Computed values

compound & system & method & remark & core-level Br 3d5/2 binding-energy shift (relative to Br bonded to Ti in gaseous TiBr4, after adding the adsorbate-free surface's work function) [eV] & initial-state part of the Br 3d5/2 shift (relative to Br bonded to Ti in gaseous TiBr4, after adding the adsorbate-free surface's work function) [eV] & final-state (screening) part of the Br 3d5/2 shift (relative to Br bonded to Ti in gaseous TiBr4, after adding the adsorbate-free surface's work function) [eV] \\
\hline
p(2×2)-O/Ir(111) (0.25 ML, fcc hollow) & Br atom (bonded to Ti, and to Ir of the surface; one of 3 alike) of intact adsorbed TiBr4, adsorbate coverage of 0.98 per nm² & r²SCAN ΔSCF on r²SCAN+rVV10 geometries & not checked against measurements; at best metastable, as a reacted form is lower; a bond of the surface opens & -1.84 & 0.52 & -2.36 \\